* rhombohedral ZrTaC$_{2}$ (space group R$\bar{3}$m, #166): PET-OMat-S (machine-learned potential) bulk modulus 263 GPa